Calculated properties

Crystal	Symmetry	Theory	Bulk modulus [GPa]
ScUS3	Cmcm, no. 63	r²SCAN	84